{"formula": "yttrium rhodium platinum boride (YRh2PtB)", "sg": "P2/m", "case": "La_{Y}, 1 out of 6", "xc": "DFT (PBEsol)", "ΔE_sub [eV]": 0.58}
{"formula": "hafnium titanium niobium carbide (Hf2Ti3Nb3C4)", "sg": "P3m1", "case": "N_{C} (site 3 of 4), 1 out of 16", "xc": "hybrid DFT (HSE06)", "ΔE_sub [eV]": -1.30}
{"formula": "Y-Pd-Tl compound YPdTl", "sg": "P31m", "case": "In_{Tl}, 1 out of 9", "xc": "MACE-MPA-0 (machine-learned potential)", "ΔE_sub [eV]": -0.50}
{"formula": "Pb5Sn2S5Se2", "sg": "Cm", "case": "Ga_{Pb} (site 1 of 5), 1 out of 15", "xc": "DFT (PBEsol)", "ΔE_sub [eV]": 0.80}